DFT results

Task: estimate the r²SCAN result for an O vacancy near the interface of amorphous HfO2 on amorphous In3GaZn2O8 (0.0 Å into the amorphous HfO2 from interface 2, total charge +1, reaction: H in the O vacancy → the vacancy + H on a nearby anion) (remark: one path at one site in one model; the reactants have a lower arrangement; the products have a lower arrangement; only H's modes are counted; not checked against measurements).
Answer: ΔZPE of the forward barrier for H -0.056 eV, zero-point energy correction to the forward activation energy, with deuterium -0.039 eV, zero-point vibrational energy correction to the reverse activation barrier, ordinary hydrogen (¹H) -0.147 eV, zero-point vibrational energy correction to the reverse activation barrier, deuterium isotope -0.104 eV, zero-point energy of the products minus that of the reactants, with hydrogen 0.092 eV and ZPE(final state) − ZPE(initial state), D isotope 0.065 eV

Q: What does r²SCAN give for regular Si-O bond near the a-La₂O₃/a-SiO₂ interface (2.7 Å into the amorphous SiO2 from interface 1, total charge 0, reaction: Si-O + H2 → Si-H + H-O) (remark: one path at one site in one model; may include a change elsewhere in the stack; only H's modes are counted; not checked against measurements)?
A: The ΔZPE of the forward barrier for H is -0.012 eV, the zero-point energy correction to the forward activation energy, with deuterium is -0.008 eV, the zero-point vibrational energy correction to the reverse activation barrier, ordinary hydrogen (¹H) is -0.138 eV, the zero-point vibrational energy correction to the reverse activation barrier, deuterium isotope is -0.098 eV, the zero-point energy of the products minus that of the reactants, with hydrogen is 0.126 eV and the ZPE(final state) − ZPE(initial state), D isotope is 0.089 eV.

Task: estimate the r²SCAN result for a Si dangling bond (backed by three C) near the interface of SiO2 on the polar faces of 4H-SiC (0.8 Å into the 4H-SiC from interface 1, the Si face, (0001), of 4H-SiC against SiO2, total charge 0, reaction: Si-H + NH3 → Si-NH2 + H2) (remark: one path at one site in one model; the bonds that change differ from those named; a higher saddle may be missing; only H's modes are counted, with one too many at the saddle; not checked against measurements).
Answer: ΔZPE of the forward barrier for H 0.021 eV, zero-point energy correction to the forward activation energy, with deuterium 0.015 eV, zero-point vibrational energy correction to the reverse activation barrier, ordinary hydrogen (¹H) 0.226 eV, zero-point vibrational energy correction to the reverse activation barrier, deuterium isotope 0.160 eV, zero-point energy of the products minus that of the reactants, with hydrogen -0.206 eV and ZPE(final state) − ZPE(initial state), D isotope -0.146 eV

Q: What does r²SCAN give for regular Ga-O bond near the a-Al₂O₃/a-InGa₃Zn₂O₈ interface (1.3 Å into the amorphous Al2O3 from interface 1, total charge 0, reaction: among the atoms of Ga-O + H2, a step that breaks H-H and forms O-H and Al-H) (remark: one path at one site in one model; a more direct path may be much lower; a higher saddle may be missing; only H's modes are counted; not checked against measurements)?
A: The ΔZPE of the forward barrier for H is 0.002 eV, the zero-point energy correction to the forward activation energy, with deuterium is 0.001 eV, the zero-point vibrational energy correction to the reverse activation barrier, ordinary hydrogen (¹H) is -0.027 eV, the zero-point vibrational energy correction to the reverse activation barrier, deuterium isotope is -0.019 eV, the zero-point energy of the products minus that of the reactants, with hydrogen is 0.029 eV and the ZPE(final state) − ZPE(initial state), D isotope is 0.020 eV.

Task: estimate the r²SCAN result for oxygen vacancy near the a-HfO₂/a-In₂O₃ interface (5.5 Å into the amorphous HfO2 from interface 2, total charge 0, reaction: the O vacancy + H2 → 2 H on its cations) (remark: one path at one site in one model; may include a change elsewhere in the stack; only H's modes are counted; not checked against measurements).
Answer: ΔZPE of the forward barrier for H -0.193 eV, zero-point energy correction to the forward activation energy, with deuterium -0.136 eV, zero-point vibrational energy correction to the reverse activation barrier, ordinary hydrogen (¹H) -0.164 eV, zero-point vibrational energy correction to the reverse activation barrier, deuterium isotope -0.116 eV, zero-point energy of the products minus that of the reactants, with hydrogen -0.029 eV and ZPE(final state) − ZPE(initial state), D isotope -0.020 eV

Q: What does r²SCAN give for an O vacancy near the monoclinic-HfO₂(001)/amorphous-SiO₂ interface (2.2 Å into the amorphous SiO2 from interface 1, total charge +1, reaction: among the atoms of Si-H-Si, a step that breaks Hf-O, Hf-O, Si-O, Si-O and Si-H and forms Si-Si and O-H) (remark: one path at one site in one model; a more direct path may be much lower; may include a change elsewhere in the stack; the products have a lower arrangement; only H's modes are counted; not checked against measurements)?
A: The ΔZPE of the forward barrier for H is -0.084 eV, the zero-point energy correction to the forward activation energy, with deuterium is -0.059 eV, the zero-point vibrational energy correction to the reverse activation barrier, ordinary hydrogen (¹H) is -0.141 eV, the zero-point vibrational energy correction to the reverse activation barrier, deuterium isotope is -0.100 eV, the zero-point energy of the products minus that of the reactants, with hydrogen is 0.057 eV and the ZPE(final state) − ZPE(initial state), D isotope is 0.040 eV.

Task: estimate the r²SCAN result for a Si dangling bond (backed by three Si, a model of the Pb1 centre) near the interface of Si4O5N2 on Si(001) (1.0 Å into the Si from interface 2, total charge 0, reaction: Si-H → bare Si + H in a nearby bond) (remark: one path at one site in one model; the products have a lower arrangement; only H's modes are counted; the same calculation in HSE06 missed its lab check).
Answer: ΔZPE of the forward barrier for H -0.065 eV, zero-point energy correction to the forward activation energy, with deuterium -0.046 eV, zero-point vibrational energy correction to the reverse activation barrier, ordinary hydrogen (¹H) -0.072 eV, zero-point vibrational energy correction to the reverse activation barrier, deuterium isotope -0.051 eV, zero-point energy of the products minus that of the reactants, with hydrogen 0.006 eV and ZPE(final state) − ZPE(initial state), D isotope 0.005 eV

Q: What does r²SCAN give for regular Hf-O bond near the a-HfO₂/a-InGaZnO₄ interface (2.3 Å into the amorphous HfO2 from interface 1, total charge 0, reaction: Hf-O + H2 → Hf-H + H-O) (remark: one path at one site in one model; only H's modes are counted; not checked against measurements)?
A: The ΔZPE of the forward barrier for H is -0.086 eV, the zero-point energy correction to the forward activation energy, with deuterium is -0.061 eV, the zero-point vibrational energy correction to the reverse activation barrier, ordinary hydrogen (¹H) is -0.126 eV, the zero-point vibrational energy correction to the reverse activation barrier, deuterium isotope is -0.089 eV, the zero-point energy of the products minus that of the reactants, with hydrogen is 0.040 eV and the ZPE(final state) − ZPE(initial state), D isotope is 0.028 eV.

Q: What does r²SCAN+rVV10 give for V_O near the amorphous-Al₂O₃/SnO(001) interface (2.7 Å into the SnO from interface 1, total charge +1, reaction: H in the O vacancy → the vacancy + H on a nearby anion) (remark: one path at one site in one model; only H's modes are counted; not checked against measurements)?
A: The ΔZPE of the forward barrier for H is -0.033 eV, the zero-point energy correction to the forward activation energy, with deuterium is -0.023 eV, the zero-point vibrational energy correction to the reverse activation barrier, ordinary hydrogen (¹H) is -0.189 eV, the zero-point vibrational energy correction to the reverse activation barrier, deuterium isotope is -0.134 eV, the zero-point energy of the products minus that of the reactants, with hydrogen is 0.157 eV and the ZPE(final state) − ZPE(initial state), D isotope is 0.111 eV.

Q: What does r²SCAN give for host O atom near the interface of a-SiO₂ on a-InGaZnO₄ (model 2) (0.5 Å into the amorphous InGaZnO4 from interface 1, total charge +1, reaction: O-H → H on another O, sought towards the channel's middle) (remark: one path at one site in one model; may include a change elsewhere in the stack; only H's modes are counted; not checked against measurements)?
A: The ΔZPE of the forward barrier for H is -0.133 eV, the zero-point energy correction to the forward activation energy, with deuterium is -0.094 eV, the zero-point vibrational energy correction to the reverse activation barrier, ordinary hydrogen (¹H) is -0.144 eV, the zero-point vibrational energy correction to the reverse activation barrier, deuterium isotope is -0.102 eV, the zero-point energy of the products minus that of the reactants, with hydrogen is 0.010 eV and the ZPE(final state) − ZPE(initial state), D isotope is 0.007 eV.

Q: What does r²SCAN give for a dangling bond on an As atom back-bonded to two Ga atoms close to the As-terminated GaAs(001)/Al2O3 interface (0.7 Å into the GaAs from interface 1, the upper As-terminated (001) face of GaAs against Al2O3, total charge +1, reaction: As-H + H in a bond of the channel → bare As + H2) (remark: one path at one site in one model; the bonds that change differ from those named; an end point may not be fully relaxed; a higher saddle may be missing; more than one step, with one saddle converged; the path dips below its start; the reactants have a lower arrangement; only H's modes are counted, with one too many at the saddle; not checked against measurements)?
A: The ΔZPE of the forward barrier for H is -0.008 eV, the zero-point energy correction to the forward activation energy, with deuterium is -0.005 eV, the zero-point vibrational energy correction to the reverse activation barrier, ordinary hydrogen (¹H) is 0.013 eV, the zero-point vibrational energy correction to the reverse activation barrier, deuterium isotope is 0.009 eV, the zero-point energy of the products minus that of the reactants, with hydrogen is -0.021 eV and the ZPE(final state) − ZPE(initial state), D isotope is -0.015 eV.

Task: estimate the r²SCAN result for oxygen vacancy near the a-ZrO₂/a-SiO₂ interface (0.3 Å into the amorphous ZrO2 from interface 1, total charge 0, reaction: the O vacancy + H2 → 2 H on its cations) (remark: one path at one site in one model; the H2 is bound to the site; may include a change elsewhere in the stack; the reactants have a lower arrangement; only H's modes are counted; not checked against measurements).
Answer: ΔZPE of the forward barrier for H -0.081 eV, zero-point energy correction to the forward activation energy, with deuterium -0.057 eV, zero-point vibrational energy correction to the reverse activation barrier, ordinary hydrogen (¹H) -0.069 eV, zero-point vibrational energy correction to the reverse activation barrier, deuterium isotope -0.049 eV, zero-point energy of the products minus that of the reactants, with hydrogen -0.012 eV and ZPE(final state) − ZPE(initial state), D isotope -0.009 eV